{"formula": "Heusler InNi2Mg", "xc": "r2SCAN", "remark": "not checked against measurements", "share of the projected density of states at the Fermi level (Mg s orbitals) [%]": 2, "share of the projected density of states at the Fermi level (Mg p orbitals) [%]": 1, "share of the projected density of states at the Fermi level (Ni s orbitals) [%]": 6, "share of the projected density of states at the Fermi level (Ni p orbitals) [%]": 3, "share of the projected density of states at the Fermi level (Ni d orbitals) [%]": 64, "share of the projected density of states at the Fermi level (In s orbitals) [%]": 3}
{"formula": "Pd2LuSi2", "sg": "I4/mmm, No. 139", "xc": "r2SCAN", "remark": "not checked against measurements", "share of the projected density of states at the Fermi level (Lu s orbitals) [%]": 2, "share of the projected density of states at the Fermi level (Lu p orbitals) [%]": 1, "share of the projected density of states at the Fermi level (Lu d orbitals) [%]": 26, "share of the projected density of states at the Fermi level (Pd s orbitals) [%]": 3, "share of the projected density of states at the Fermi level (Pd p orbitals) [%]": 3, "share of the projected density of states at the Fermi level (Pd d orbitals) [%]": 34}